{"formula": "the aqueous cleavage of the Si-O bond of Si(OSiH3)2F-OSiH3 (a cluster model of SiO2) by HF", "case": "3 further explicit waters, etchant at 1 mol/L, associative path", "xc": "r2SCAN-D4/SMD//B3LYP-D4", "remark": "this method missed its lab check", "Δ‡G at 25 °C (greatest increase from the reactants or any preceding local minimum) [kJ mol⁻¹]": 46.0, "lg(k/s⁻¹) per bond from Eyring theory at 25 °C and c(etchant) = 1 mol/L": 4.7}
{"formula": "3C-SiC:Bi (F-43m, 0.926% of Si sites, [Bi] = 4.5×10²⁰ cm⁻³)", "case": "periodic array of neutral dopants, at the undoped r2SCAN lattice, no spin-orbit coupling", "xc": "DFT-r2SCAN", "remark": "not checked against measurements", "EF relative to the CB edge (undoped host, rigid bands, equal number of added electrons) [eV]": 0.305, "density of states at the Fermi energy for a rigid-band model of the pristine host with equal electron density [per eV per cm³]": 2.3e+21}
{"formula": "β-gallium oxide", "case": "magnesium–carbon defect pair (Mg_Ga–C_O), in its lowest form at each charge", "xc": "DD-r2SCAN", "remark": "the pair may not be bound; not checked against measurements", "lowest principal value of the elastic dipole tensor for q = -1, EF = E_VBM (positive = expansive) [eV]": -3.3, "elastic dipole tensor, middle principal component, q = -1, EF at VBM, positive if the defect expands the lattice [eV]": 13.8, "maximum eigenvalue of the elastic dipole tensor Pij for q = -1 and EF = E_VBM (positive = expansive) [eV]": 17.5}
{"formula": "WC", "sg": "P-6m2", "case": "free-standing 2.98 nm thick (0001) film, 21 atomic layers, both faces W-terminated", "xc": "PBEsol on rescaled r2SCAN geometries", "N(EF) [states/(eV atom)]": 0.190}
{"formula": "α-PdCl2(110)", "case": "reaction Pd* + 2 Cl* + PMe3(g) → Pd vacancy + PdCl2(PMe3)(g) at a top Pd atom (originally bonded to 4 Cl), 1.55 nm² cell", "xc": "rev-vdW-DF2//r2SCAN+rVV10", "remark": "not checked against measurements", "energy change of the overall reaction per etched atom [eV]": 1.54}
{"formula": "amorphous In-Ga-Zn oxide (In:Ga:Zn = 1:3:2)", "case": "Ga atom (bonded to 4 O; 3.67 Å from the defect) at interstitial H (charge +1; as a hydroxyl; nearest metals Zn at 2.4 Å, Ga at 2.4 Å, In at 2.7 Å, Zn at 3.1 Å and In at 3.1 Å)", "xc": "DFT-r2SCAN", "remark": "not checked against measurements; a learned potential made the glass; without the cell's charged background, about 0.2 eV higher per unit of positive charge; with the core hole its sign may differ", "initial-state Ga 1s core-level binding energy shift relative to the Ga average in the defect-free film [eV]": -0.33, "Ga 1s binding energy shift without final-state effects, relative to the same atom in the absence of the defect [eV]": 0.06}
{"formula": "perovskite SrTiO₃ with 1 Sr replaced by Zn in a supercell of 8 formula units", "case": "stress-free, space group Amm2, pseudocubic axes a ≤ b ≤ c", "xc": "DFT (LDA)", "remark": "not checked against measurements", "a-axis lattice constant [Å]": 3.803, "cell length b [Å]": 3.880, "cell length c [Å]": 3.880, "cell volume per formula unit [Å³]": 57.24, "⟨B–X–B⟩ angle (B = octahedral cation, X = bridging anion) [°]": 164.8, "maximum angular distortion of the unit cell from 90° [°]": 0.8}
{"formula": "amorphous indium gallium oxide with an atomic In:Ga ratio of 1:1", "case": "In atom (neighbours O at 2.08, 2.09, 2.10, 2.12 and 2.22 Å; nearest metal Ga at 2.88 Å; 2.6 Å from the defect) at an O vacancy (charge +1; the missing O was bonded to 3 In and 1 Ga; nearest metals Ga at 1.8 Å, In at 2.3 Å, In at 2.6 Å, In at 2.7 Å and Ga at 3.6 Å)", "xc": "DFT-r2SCAN", "remark": "a learned potential made the glass; this form is never the stable one in HSE06", "s contribution to the local spin moment in the PAW sphere [electrons]": 0.002, "atomic p spin population (PAW sphere) [electrons]": 0.000, "d-orbital spin population in the atom's PAW sphere [electrons]": 0.001}
{"formula": "SiH₃Cl* → SiH₂Cl* + H* on the Si-terminated tetragonal WSi₂(112) surface", "xc": "r2SCAN+rVV10//rev-vdW-DF2", "remark": "the same calculation in rev-vdW-DF2 missed its lab check; the saddle is mainly another motion than the bond's breaking", "intrinsic activation energy of the surface step, from the adsorbed reactant [eV]": 0.32, "TS energy vs. gas-phase reactant [eV]": -0.02}
{"formula": "melt-quenched amorphous InGaZnO₄ (quench rate 270 K/ps)", "case": "O atom (bonded to 2 In and 2 Ga; 2.62 Å from the defect) at interstitial H (charge -1; as a hydroxyl; nearest metals Ga at 2.4 Å, In at 2.6 Å, In at 2.6 Å, Zn at 3.0 Å and Ga at 3.2 Å)", "xc": "DFT-r2SCAN", "remark": "such values missed their lab check; a learned potential made the glass; it may ionize in a larger cell; metals trap two of the electrons, and in HSE06 such forms are almost never as stable as charge +1; includes a lasting rearrangement of the glass", "C_Q(¹⁷O) [MHz]": -2.76, "quadrupolar asymmetry parameter ηQ": 0.39}
{"formula": "N on O's site in amorphous In-Zn oxide (In:Zn = 1:1)", "case": "at an O site originally bonded to In at 2.08 Å, In at 2.09 Å, In at 2.26 Å, In at 2.33 Å", "xc": "DFT-r2SCAN", "remark": "a learned potential made the glass; not checked against measurements, and a related check on crystals missed; one site in one model; includes a lasting rearrangement of the glass", "reaction energy ΔE for V_O (charge +2) + ½N₂ → filled site (charge -1) with EF at the conduction band minimum (negative if favourable) [eV]": 2.50}
{"formula": "elementary step Si₃H₈(ads) + Br(ads) → SiH₃SiH₂SiH₂(ads) + HBr(ads) on the Si-terminated (110) surface of Mo₃Si", "xc": "harmonic transition-state theory on rev-vdW-DF2", "remark": "this method missed its lab check on barriers", "base-10 logarithm of the per-site forward rate constant in s⁻¹ at 200 °C and unit coverages": 2.0, "base-10 logarithm of the per-site forward rate constant in s⁻¹ at 300 °C and unit coverages": 3.7, "base-10 logarithm of the per-site forward rate constant in s⁻¹ at 400 °C and unit coverages": 5.0}
{"formula": "clean Ru(0001)", "case": "surface Ru atom (bonded to 9 Ru, and to Cl and Hf of the adsorbate; level with the adsorbate-free surface's top heavy atom) beside intact adsorbed HfCl4, coverage 0.99 per nm²", "xc": "r2SCAN on r2SCAN+rVV10 geometries", "net Bader charge of the ruthenium atom in the ground state [e]": 0.02, "final-state partial charge on Ru from Bader analysis, including the charge of the core hole [e]": -0.26}
{"formula": "Al2Y", "sg": "Fd-3m", "case": "interstitial Al, in an open site, not as a dumbbell, lowest such form found", "xc": "RPBE + dilute-defect thermodynamics with r2SCAN vibrations", "remark": "not checked against measurements", "log10 of the equilibrium defect site fraction (per lattice site) at 400 °C, on-stoichiometry": -24.5, "log10 of the equilibrium defect concentration per lattice site at 400 °C with 0.2 at.% excess Al": -21.8, "log10 of the equilibrium defect concentration per lattice site at 400 °C with 0.2 at.% excess Y": -27.3}
{"formula": "encounter complex of RhCl(PF₃)₂ and N₂H₄ en route to the oxidative-addition product Rh(NH₂)₂Cl(PF₃)₂ in the gas phase", "case": "singlet", "xc": "PW6B95-D3(BJ)//ωB97X-D3(BJ)", "remark": "not checked against measurements", "enthalpy change from the free reactants at 298 K [kJ mol⁻¹]": -150.3}
{"formula": "gas-phase dissociation SnCl4(thf) → SnCl3(thf) + Cl", "case": "thf: tetrahydrofuran", "xc": "B2GP-PLYP-D3(BJ)//ωB97X-D3(BJ)", "remark": "not checked against measurements", "bond dissociation energy at 0 K [eV]": 3.39}
{"formula": "NH₂/NH-terminated β-Si₃N₄(0001) with 6.0 NH₂ nm⁻² and 6.0 NH nm⁻²", "case": "Cl atom (in Cl4H5HfN3Ta; bonded to Ta; Cl-Ta 2.42 Å; one of 3 alike) of the adsorbed product of the step Hf-N-H* + TaCl5 → Hf-N-TaCl4* + HCl (earlier: HfCl4 binds at N-H and loses Cl as HCl, then NH3 replaces the grafted group's Cl with NH2, releasing HCl (three times)), coverage 0.67 per nm²", "xc": "HSE06 ΔSCF on r2SCAN+rVV10 geometries", "remark": "not checked against measurements; the product may have lower forms", "Cl 2p3/2 core-electron binding energy (CEBE) shift referenced to the mean CEBE of the inequivalent Cl atoms attached to Ta in an isolated TaCl₅ molecule [eV]": -4.03}
{"formula": "interstitial C inside the layer of free-standing monolayer InSe", "xc": "DFT-HSE06", "remark": "the same atoms are lower as another defect; such values missed their lab check", "(+/0) level relative to the valence band maximum [eV]": 0.82, "(+/0) level's depth below the conduction band minimum [eV]": 1.45, "defect level ε(+1/0) with respect to the vacuum level [eV]": -5.61, "(0/-) level relative to the valence band maximum [eV]": 1.81, "(0/-) level's depth below the conduction band minimum [eV]": 0.45, "defect level ε(0/-1) with respect to the vacuum level [eV]": -4.62}
{"formula": "α-cristobalite SiO₂(101) surface with 4.9 single silanol groups per nm²", "case": "Hf atom (in C8H21HfN2O2; bonded to O and 2 N, and to 2 O of the surface) of the adsorbed product of the step O-Hf(NEtMe)3* + glycol → O-Hf(NEtMe)2(OCH2CH2OH)* + HNEtMe (earlier: Hf(NEtMe)4 binds at O-H and loses NEtMe as HNEtMe), coverage 0.61 per nm²", "xc": "r2SCAN on r2SCAN+rVV10 geometries", "remark": "the product may have lower forms", "net Bader charge of the hafnium atom in the ground state [e]": 2.50, "final-state partial charge on Hf from Bader analysis, including the charge of the core hole [e]": 2.56, "change in adsorbate Bader electron population from the ground state to the core-hole state (overestimates electron transfer)": 0.23}
{"formula": "1.3×10²¹ cm⁻³ N-doped SiC (polytype 4H, P63mc, Si-site dopant fraction 2.78%)", "case": "periodic array of neutral dopants, site beside 4 C (quasi-cubic), at the undoped r2SCAN lattice, site symmetry m, no spin-orbit coupling", "xc": "TASK on r2SCAN geometries", "remark": "not checked against measurements; another form is close in energy, and other methods may prefer it; the conduction band edge is ill-defined", "doping-induced shift of the lowest level of the split conduction band edge (minority spin) [eV]": -0.571, "spectral weight, lowest split CBM level (minority spin) [%]": 20, "minority-spin CB edge shift (doped − undoped), second-lowest split level [eV]": -0.014, "minority-spin spectral weight of the second-lowest CBM sublevel [%]": 14, "shift on doping of the third-lowest level into which the conduction band edge splits (minority spin) [eV]": 0.205, "spectral weight of the third-lowest level into which the conduction band edge splits (minority spin) [%]": 64}
{"formula": "a-In–Ga–Zn–O with cation ratio In:Ga:Zn = 1:1:2", "case": "O atom (bonded to 3 In and 1 Zn; 3.00 Å from the defect) at an O vacancy (charge 0; the missing O was bonded to 3 In and 1 Zn; nearest metals In at 1.8 Å, Zn at 1.8 Å, In at 2.2 Å, In at 2.9 Å and Zn at 3.7 Å)", "xc": "HSE06 on r2SCAN geometries", "remark": "such values missed their lab check; a learned potential made the glass", "C_Q(¹⁷O) [MHz]": -1.88}
{"formula": "hydroxylated monoclinic HfO2(-111), with 2.3 terminal OH and 2.3 bridging OH per nm²", "case": "surface O atom (bonded to 2 Hf, and to Hf of the adsorbate; 0.6 Å below the adsorbate-free surface's top heavy atom) beside the adsorbed product of the step (O)2Hf(NMe2)2* + H2O → (O)2Hf(NMe2)(OH)* + HNMe2 (earlier: Hf(NMe2)4 binds at O-H and loses NMe2 as HNMe2, then the grafted group loses NMe2 as HNMe2 to another O-H), coverage 0.76 per nm²", "xc": "r2SCAN ΔSCF on r2SCAN+rVV10 geometries", "remark": "its lab check passed, but had no case like this; the product may have lower forms", "binding energy Eb of the oxygen 1s level with respect to the vacuum level of the surface without adsorbates (calibrated to one measured line) [eV]": 535.31, "O 1s chemical shift referenced to the substrate's own O 1s line [eV]": 0.11, "ΔBE_initial(O 1s) vs. substrate peak [eV]": -0.06, "ΔBE_final(O 1s) vs. substrate peak [eV]": 0.17}
{"formula": "rutile TiO2 with 4 interstitial H and 1 Ti vacancy in 16 formula units", "case": "lowest arrangement found, stress-free, space group C2/m, the ideal rutile cell's axes a ≤ b", "xc": "DFT (LDA)", "remark": "the same calculation in PBEsol on the r2SCAN+rVV10 structure missed its lab check", "clamped-ion permittivity ε∞,a": 6.83, "optical dielectric constant along the b axis": 6.83, "optical dielectric constant along the c axis": 8.10}
{"formula": "ZnO (P63mc) with Si on 6.25% of the Zn sites (2.6×10²¹ cm⁻³)", "case": "periodic array of neutral dopants, at the undoped r2SCAN lattice, no spin-orbit coupling", "xc": "DFT-r2SCAN", "remark": "not checked against measurements; the Fermi level is uncertain", "Fermi level position above the CBM [eV]": 2.295}